Calculated properties

Compound, Space group, Case, Functional, Remark, Result
4H-SiC, -, "carbon vacancy defect complexed with phosphorus incorporated on the carbon sublattice, on the hexagonal site of C and the quasi-cubic site of C, net spin 1 μB at charge +2 and 0 μB at charge +1, in a metastable form at charge +2", HSE06, -, mass-weighted atomic displacement between the relaxed +2 and +1 charge states 1.71 amu^½ Å; maximum displacement of any atom between the q = +2 and q = +1 geometries 0.18 Å
atomic F adsorbed on the Al/Cu-terminated (001) surface of η2-CuAl (axis setting b < c < a), -, 1.23 nm² cell, rev-vdW-DF2, "not checked against measurements; the surface itself rearranges; at best metastable in rev-vdW-DF2; may be far too high, as forms that rebuild the surface were set aside", "adlayer formation energy per adsorbate at 10.6/nm², with gas-phase F2 as the reference state -4.32 eV; adlayer formation energy per adsorbate at 13.0/nm², with gas-phase F2 as the reference state -4.22 eV"
Mn at the Σ13 (510)[001] symmetric tilt grain boundary in bcc Mo, -, one solute atom per 0.76 nm², PBEsol, only its sign in r2SCAN was checked against measurements, "Rice-Wang change in work of separation per solute atom, solute left in its as-cleaved position (negative if embrittling) -0.03 eV"
"thermal ALD of Ni2Al3 on Al-terminated Ni2Al3(10-11) from Ni(acac)2, then Al(CH3)2Cl, then H2", -, "doses: 10 Pa for 2 s then 100 Pa for 10 s then 100 Pa for 10 s, with 5 s purges, acac: acetylacetonate", a mean-field microkinetic model on r²SCAN+rVV10//rev-vdW-DF2 (worse than guessing on published processes), "this model missed its lab check; the precursor already loosens a ligand as it lands; the model has no sink for the precursor's carbon, so any that stays limits growth; saturation is unsure, as dense layers rebuild the surface; the cycles deposit an excess of the co-reactant's metal, with solid Al2O3 favoured; the co-reactant alone keeps depositing its own metal", net per-cycle Al growth at 300 °C 12 atoms/nm²; net per-cycle Ni growth at 300 °C 0.00 atoms/nm²
a free-standing (101) film of 6 cation layers cut from anatase (I41/amd) TiO2, -, "2×1 cell, bare, doped with 2 Y for Ti and 1 O vacancy per 39 Å² cell, dopants in the outermost cation layer", r²SCAN+rVV10, not checked against measurements; the k-mesh can miss a band edge, ionisation energy I for the face near the dopant sites 6.43 eV; IE (face away from the dopants) 7.69 eV; E_vac − E_CBM at the surface near the dopants 3.79 eV; electron affinity (EA) at the face farther from the dopants 5.05 eV; computed energy band gap (counting any surface states) 2.64 eV
the gas-phase protolysis RhH2Cl + H2 → RhH3 + HCl, -, -, PBE0-D3(BJ)//ωB97X-D3(BJ), the same calculation in ωB97M-V missed its lab check on transition metals' reaction enthalpies, 298 K reaction enthalpy 22.2 kJ/mol
interfacial Ge dangling bond (Si₂Ge back-bonds) at SiO2 on unstrained Si0.5Ge0.5(001), -, "1.4 Å into the Si0.5Ge0.5 from interface 1, total charge 0, reaction: Ge-Cl + H2O → Ge-OH + HCl", r²SCAN+rVV10, "one path at one site in one model; an end point may not be fully relaxed; more than one step, with one saddle converged; not checked against measurements", forward energy barrier 0.85 eV
sinoite (Si2N2O), -, "phosphorus incorporated on the silicon sublattice complexed with fluorine incorporated on the oxygen sublattice, charge -1, spin 1/2, about C1 symmetry, nucleus: O with 2 Si at 1.59 to 1.62 Å, 2.84 Å from the atom with the most spin", DD-PBE0 on HSE06 geometries, this charge is never the stable one, ¹⁷O Fermi contact term -27.2 MHz; anisotropic ¹⁷O hyperfine coupling constant b (A∥ = a + 2b) -6.18 MHz; quadrupolar coupling constant χ of oxygen-17 -5.44 MHz; net unpaired spin inside the atomic Voronoi polyhedron 0.048 electrons
abstraction reaction IrH(PF3)4 + H → Ir(PF3)4 + H2 in the gas phase, -, -, PW6B95-D3(BJ)//ωB97X-D3(BJ), the same calculation in ωB97M-V missed its lab check on activation energies; strong spin-orbit coupling is left out, "ΔH‡ (298 K, doublet path, vs. separated reactants) -2.3 kJ/mol"
interfacial Ge dangling bond (Si₂Ge back-bonds) at SiO2 on unstrained Si0.25Ge0.75(001), -, "1.4 Å into the Si0.25Ge0.75 from interface 1, total charge 0, reaction: Ge• + HCl → Ge-Cl + H", r²SCAN, "one path at one site in one model; the released atom ends up bonded, not free; not checked against measurements", "forward energy barrier 0.89 eV; activation energy of the reverse reaction 1.08 eV; energy difference between final and initial states, E_f − E_i -0.19 eV"
"zinc- and zirconium-codoped wurtzite GaN, with 16.7% and 16.7% of cation sites occupied, respectively", -, "(0001) film at 0% biaxial strain, one quasi-random Ga32Zn8Zr8N48 cell, uniform polarization reversal through the layered hexagonal structure", PBEsol, not checked against measurements, "ferroelectric switching barrier 341.6 meV per formula unit; ΔE(reversed − initial), same dopant site occupancy -4.1 meV per formula unit; ½ΔP on switching, c-axis component 121.3 μC/cm2"
added P atom in a-W50Si20N30, -, "relaxed from the largest voids, mean over sites", r²SCAN, a learned potential made the glass, Bader charge of P at its equilibrium site -0.98 e; volume enclosed by the zero-flux surfaces around P at its equilibrium site 16.1 Å3; atomic magnetic moment of P at a local energy minimum 0 Bohr magnetons; distance from P to its nearest neighbor at rest 2.33 Å
ordered Ga0.25Al0.75P, #215, "cerium incorporated on the gallium sublattice, an ordered alloy", HSE06, not checked against measurements, only stable charge state q 0.00 e
Ru(cyclo[CCHCHCHCH])(C2H5)(CO)2 adsorbed on Ru(10-11), -, -, rev-vdW-DF2, "a ligand is bound by another atom than usual; an adsorbate's ring lies on the surface, and has nearly left its metal; some starts fell apart, so it may be short-lived", maximum Ru–C bond distance in the adsorbate 2.39 Å; d(Ru–H) in the adsorbate 1.91 Å; d(C–H) in the adsorbate 1.18 Å
amorphous In-Ga-Zn oxide (In:Ga:Zn = 1:2:1), -, "Ga atom (bonded to 4 O; 2.78 Å from the defect) at an O vacancy holding two H (charge +2; as one H on metal and a hydroxyl; the missing O was bonded to 2 Ga and 1 Zn; nearest metals Ga at 1.6 Å, Zn at 2.7 Å, Ga at 2.8 Å, Ga at 2.8 Å and Ga at 3.1 Å)", r²SCAN, "not checked against measurements; a learned potential made the glass; without the cell's charged background, about 0.2 eV higher per unit of positive charge; with the core hole its sign may differ", initial-state ΔBE(Ga 1s) vs. the Ga mean in the defect-free film 0.21 eV; initial-state Ga 1s core-level binding energy shift relative to the same atom in the defect-free structure 0.13 eV
"SiH3CH3(ads) → SiH2CH3(ads) + H(ads) on Mo3Si(110) (Si termination, Si precoverage 8.9 nm⁻²)", -, 1.35 nm² cell, r²SCAN+rVV10//rev-vdW-DF2, "the same calculation in rev-vdW-DF2 missed its lab check on clean surfaces' barriers; the barrier may be too low, as DFT didn't follow the whole path; it binds differently on the clean surface", "change in transition-state energy from the clean surface, with both energies relative to the gas 1.26 eV"
[WO2(C3H3O4)2(OH)]− in water, -, "octahedral, singlet, ligand bound by 3 carboxyl O, protonated at carboxyl O ×2; ligand, in any protonation state: malonate", ωB97M-V/SMD//B3LYP-D4 with 12 explicit outer waters, -, net intrinsic atomic orbital charge of the outer-sphere water molecules -0.17 e
RhAl(110)/Pca2_1-ZrO2(001)/RhAl(110) heterostructure under short-circuit boundary conditions, -, "8 cation planes thick, CsCl-type RhAl strained to fit the film, abrupt single-domain model, polarization counted from cubic fluorite, polarized from bottom to top, with one O moved from the film's outermost layer into the electrode at the bottom interface, one per 80 Å², neutral cell", PBEsol with a finer k-mesh on r²SCAN+rVV10 geometries, the same calculation in r2SCAN+rVV10 missed its lab check; the moved atom left the layer that it was put in, "energy with that O displaced into the electrode, relative to leaving it in place 1.37 eV"
amorphous oxide with a metal composition of In:Ga:Zn = 3:2:1, -, "O atom (bonded to 1 In, 1 Ga and 1 Zn; 3.94 Å from the defect) at an O vacancy with one H 3.5 Å away (charge -1; as H on metal; the missing O was bonded to 1 Ga and 3 Zn; the metals nearest to the vacant site are Zn at 1.5 Å, Ga at 1.7 Å, Zn at 2.0 Å, In at 3.3 Å and Ga at 3.5 Å)", r²SCAN, "such values missed their lab check; a learned potential made the glass; metals trap two of the electrons, and in HSE06 such forms are almost never as stable as charge +1; the sign means little, as η is near 1", nuclear quadrupole coupling constant C_Q of ¹⁷O -2.97 MHz; EFG tensor asymmetry 0.99
reaction Co(Me-amd)2* + H* → Co(Me-amd)* + HMe-amd* on Si-terminated CoSi2(111) precovered with 8.1 H per nm², -, "1.49 nm² cell, HMe-amd: N,N'-dimethylacetamidine, Me-amd: N,N'-dimethylacetamidinate", r²SCAN+rVV10//rev-vdW-DF2, the same calculation in rev-vdW-DF2 missed its lab check on clean surfaces' barriers; it may split as it lands; the layer has a lower arrangement that the search missed, activation energy relative to the separately adsorbed reactants 1.03 eV
MgO, Fm-3m, "Hg on Mg's site, charge -1, spin 1/2, about Oh symmetry, nucleus: Mg with 6 O at 1.93 to 2.13 Å, 4.29 Å from the atom with the most spin, mean of 6 alike", HSE06, the isotropic part lacks core polarization, principal value of A(²⁵Mg) with the lowest magnitude -6.18 MHz; ²⁵Mg principal hyperfine coupling constant of intermediate magnitude -6.18 MHz; principal value of A(²⁵Mg) with the greatest magnitude -7.17 MHz
C_Si at the coincidence-site-lattice interface between Si-terminated NiSi2(111) and N-terminated TiN(111), -, "substituting for Si 1.7 Å from the interface plane, one solute atom per 0.88 nm², matched at 7:12 surface cells, rotated by 10.9°, TiN strained by -2.8% and -2.8%", r²SCAN, "not checked against measurements; an idealized interface, with no sites tried inside the TiN; the solute relaxes over 1 Å off that site", "segregation energy from its most stable form, off the lattice sites beside an empty Si site, in bulk NiSi2 (negative if bound) -1.07 eV"
"hydroxylated monoclinic ZrO2(-111), with 4.5 bridging OH per nm²", -, "band of the Zr-O stretch of O bonded to Hf and Zr (mixed with the antisymmetric Zr-O stretch of O bonded to Hf and three Zr; one mode per cell) at the reacting site after the step O-HfCl3* + H2O → O-HfCl2(OH)* + HCl (earlier: HfCl4 binds at O-H and loses Cl as HCl), 1.3 nm² cell", PBEsol, "such values missed their lab check in r2SCAN+rVV10; the product may have lower forms; less sure, as it couples to atoms that were held", ω_harm 590 1/cm
"aqueous conversion of [Sr(C3H2O4)(H2O)7] (square antiprismatic, singlet, ligand bound by 1 carboxyl O) to [Sr(C3H2O4)(H2O)6] (square antiprismatic, singlet, ligand bound by 2 carboxyl O)", -, "balanced by liquid water; ligand, in any protonation state: malonate", PBE0-D3(BJ)/SMD//B3LYP-D4 with no outer waters, not checked against measurements, standard Gibbs energy difference (products − reactants) at 25 °C 2.2 kJ/mol
unterminated amorphous InGaZnO4, -, "recoil ejection of Zn from the surface, kick along the outward normal to the Zn atom, which has 3 Zn-O bonds to the surface and lies 1.55 Å below the highest atom, 1.16 nm² cell at 0 K, one trajectory after a recoil of 11.84 eV", r²SCAN molecular dynamics, a learned potential made the glass, normal translational energy E_n of Zn at time 8.98 fs 11.17 eV; normal translational energy E_n of Zn at time 18.62 fs 9.67 eV; normal translational energy E_n of Zn at time 27.28 fs 8.03 eV; normal translational energy E_n of Zn at time 38.97 fs 5.91 eV; normal translational energy E_n of Zn at time 52.67 fs 4.30 eV; normal translational energy E_n of Zn at time 68.83 fs 3.01 eV
"H3PO4-aided hydrolysis (aq) of Si-O in SiF2-O, ring SiF2O(SiH2O), strained SiO2 cluster model", -, "3 further explicit waters, etchant at 1 mol/L, an alternative to the lowest path found, associative path", LC-ωPBE-D3(BJ)/SMD//B3LYP-D4, "this method missed its lab check; rough, as a constrained structure stands in for a saddle", maximum Gibbs energy rise from the reactants or any minimum to a later transition state at 25 °C 28.3 kJ/mol
β-Ga2O3, #12, "gallium vacancy defect complexed with fluorine incorporated on the oxygen sublattice, on the Ga site with 4 O neighbours at a mean 1.84 Å and the O site with 3 Ga neighbours at a mean 1.91 Å, net spin 3 μB at charge +1 and 2 μB at charge 0, in a metastable form at charge +1", DD-r²SCAN, the host also self-traps holes; such values missed their lab check, "vertical transition energy for radiative hole capture, initial charge state 0 0.06 eV; E_opt (vertical), hole photoionization to the valence band from charge +1 2.86 eV"
gaseous 1-methylcyclopentadiene (MeCpH), -, "C atom (bonded to 3 C), isolated molecule", CCSD(T) with a fixed core hole on r²SCAN+rVV10 geometries, -, C 1s CLS relative to C coordinated to 4 H in an isolated CH4 molecule -0.73 eV
HfC, #225, "Si solute, rich limits set by the pure elements or spontaneous vacancies, ignoring other compounds", r²SCAN, this method missed its lab check; this route is in doubt, "equilibrium activation energy for diffusion by the Hf vacancy mechanism, relative to its most stable site (Hf-rich limit) 13.50 eV; equilibrium E_a for Hf-vacancy-assisted diffusion from the ground-state site, C-rich 9.17 eV"
α-cristobalite SiO2(101) with 4.9 single silanols per nm², -, "band of the Si-O stretch of OH bonded to Si (mixed with the bend of OH bonded to Si; motion of the slab's own bonds; 8 modes per cell) at the reacting site before the step In-O-H* + HfCl4 → In-O-HfCl3* + HCl (earlier: InMe3 binds at O-H and loses Me as CH4, then H2O replaces the grafted group's Me with OH, releasing CH4 (twice)), 1.6 nm² cell", PBEsol, such values missed their lab check in r2SCAN+rVV10, intensity-weighted ⟨ν̃_harm⟩ 938 1/cm
ordered In0.25Al0.75P, #215, "rhodium incorporated on the aluminum sublattice, an ordered alloy", HSE06, -, minimum stable charge state -2 e
SiO2 film on the Si(001) substrate, -, "added As atom (bonded to 3 Si at 2.39 to 2.42 Å; 0.5 Å into the Si from the interface) at a Si dangling bond (backed by three Si, a model of the Pb1 centre) with As in place of the Si (charge 0; 0.5 Å into the Si from the interface) in a stack", r²SCAN ΔSCF on HSE06 geometries, atoms' shifts narrowly missed their lab check; one small model of the interface, "difference of the As 3d binding energy from that of gaseous AsH3 (the solid's counted from the valence band maximum of Si, and the gas's from the vacuum level) -8.06 eV"